optPBE-vdW gives monoclinic SrMg₂Ti₂O₇ [Cm] (remark: doubtful) a me* of 1.23 mₑ.
r2SCAN predicts that orthorhombic Na₃BaCa₂Sb₂Bi [Amm2] has a me* of 0.46 mₑ.
HSE06 gives Li6SnSi2F18 [P3] a me* of 1.40 mₑ.
BEEF-vdW predicts that SrSn2Te3 [Pmc21] has a me* of 0.17 mₑ.
r2SCAN gives orthorhombic Ba₃LaRuZnO₈ [Amm2] (remark: doubtful) a me* of 1.92 mₑ.
r2SCAN gives rhombohedral ordered LaCsSe₀.₇₅S₀.₂₅Te [R3m] a me* of 0.59 mₑ.
HSE06+D3(BJ) predicts that rhombohedral Te₂Se [R3m] (remark: doubtful) has a me* of 0.12 mₑ.
r2SCAN predicts that rhombohedral ScAl₃Te₆ [R3] has a me* of 0.39 mₑ.
PBEsol predicts that monoclinic CsMgKTe₂ [C2/m] has a me* of 0.25 mₑ.
PBEsol gives Rb2LiRhH6 [P-3m1] a me* of 1.03 mₑ.
HISS gives a 2D form of rhombohedral CaPS₃ [R3̄] (number of layers: 4) a me* of 0.57 mₑ.
r2SCAN predicts that monoclinic ordered Y₂Si₁.₅Ge₀.₅O₇ [P2₁] has a me* of 0.63 mₑ.